* ruthenium (0001) bearing a complete H adlayer in the fcc positions, O atom (in C3H7O; bonded to C, and to 3 Ru of the surface) of reacted acetone (turned into C3H7O (with H from the slab, on Ru)), surface coverage 0.99 nm⁻²: PBEsol ΔSCF on r2SCAN+rVV10 geometries (remark: not checked against measurements; other products may be lower) core-level O 1s binding-energy shift (relative to O bonded to C in gaseous acetone, after adding the adsorbate-free surface's work function) -1.40 eV
* model native oxide of Cu: Cu$_2$O(100), bridging OH coverage 5.6 per nm², inhibitor layer of (dimethylamino)trimethylsilane (bound by SiMe3(NMe2) + H* → SiC3H9* + C2H7N), A = 1.43 nm² per cell: HSE06-D3(BJ)//r2SCAN+rVV10 (remark: r2SCAN+rVV10 missed its lab check on layers' densities and losses) reaction energy per additional molecule on increasing the coverage from 0 to 0.7 nm⁻² -1.21 eV, reaction energy per additional molecule on increasing the coverage from 0.7 to 1.4 nm⁻² -1.24 eV, reaction energy per additional molecule on increasing the coverage from 1.4 to 2.1 nm⁻² -1.04 eV, reaction energy per additional molecule on increasing the coverage from 2.1 to 2.8 nm⁻² -0.96 eV, reaction energy per additional molecule on increasing the coverage from 2.8 to 3.5 nm⁻² 0.90 eV
* monoclinic hafnia, substitutional W impurity at the Hf site (WHf), charge -2, spin 1, about C1 symmetry, nucleus: Hf with 7 O at 2.04 to 2.32 Å, 2.87 Å from the atom with the most spin: HSE (remark: hardly checked against measurements for such a metal; this charge is never the stable one; the isotropic part lacks core polarization) isotropic component of the ¹⁷⁷Hf hyperfine tensor -19.3 MHz, b(¹⁷⁷Hf) in A∥ = a + 2b -1.12 MHz
* HfF$_4$(100) carrying one additional HfF$_4$ formula unit, surface area of 1.52 nm² per cell: HSE06-D3(BJ)//r2SCAN+rVV10 valence band edge of the slab, referenced to the vacuum level -11.68 eV, CBM of the slab vs. vacuum -4.45 eV